Computed values

Compound & Symmetry & Functional & Result \\
\hline
HfOSe & P2$_{1}$3, no. 198 & r2SCAN & valence-band separation E$_{v1}$ − E$_{v2}$ 0.00 eV \\
intermetallic LaSn$_{2}$ & Cmmm, no. 65 & r2SCAN & density of states at the Fermi energy 0.44 per eV per atom \\
CsDy$_{2}$Cu$_{3}$S$_{5}$ (cesium dysprosium copper sulfide) & Cmcm, no. 63 & r2SCAN shifted to the HSE06 gap & refractive index n along [100] at λ = 589 nm 2.77; refractive index at 589 nm for light polarized along b 2.78; refractive index n$_{c}$ at 589 nm 2.86 \\
La$_{2}$Rh$_{3}$PtGe$_{4}$ (lanthanum rhodium platinum germanide) & P-4m2, no. 115 & r2SCAN & reflectivity (450 nm) 43 %; reflectivity (550 nm) 42 %; reflectivity (633 nm) 49 %; reflectivity (650 nm) 51 % \\
intermetallic BaCu$_{2}$Sn & R-3m, no. 166 & r2SCAN & CIELAB lightness L* 74; a* coordinate in CIELAB color space 4; CIE 1976 b* coordinate 7; colour coordinate C* (CIELAB) 9 \\
TmFe6Ga6 & Immm, no. 71 & r2SCAN & average Bader charge of Tm 1.55 e; average Bader charge of Fe -0.09 e; average Bader charge of Ga -0.16 e \\
CsBCl$_{3}$ & Pnnm, no. 58 & r2SCAN+rVV10 & formation energy relative to the convex hull 14 meV per atom; cohesive energy (E$_{coh}$) 3.84 eV per atom; density 3.12 g/cm^3 \\
intermetallic Y$_{4}$Pd$_{6}$Pt$_{7}$ & Im-3m, no. 229 & r2SCAN & NN Pd–Pt separation 2.55 angstrom; NN Y–Pt separation 3.00 angstrom \\